Sr2Zn3Al (space group P-6m2) by DFT-r2SCAN -> density 4.338 g/cm³, mean distance to the nearest neighbour 2.879 Å, lattice constant a 4.567 Å, lattice constant c 8.439 Å, mean distance from the Zn site to its 3 nearest neighbours 2.637 Å